Calculated properties

crystal  space group  theory  remark  result
monoclinic Ag2Bi2SeTe3  C2/m  HISS  -  mean electron effective mass 0.11 m_e
tetragonal Li2NaRbS2  P4mm  DFT (PBEsol)  doubtful  lattice thermal conductivity along the c axis at 300 K 0.995 W/(m K)